Simulation summary

Task: estimate the MACE-MPA-0 (machine-learned potential) result for Ga2AlInPAs3 (space group Pm) (3 + 3 superlattice).
Answer: average volume per atom 24.3 Å^3/atom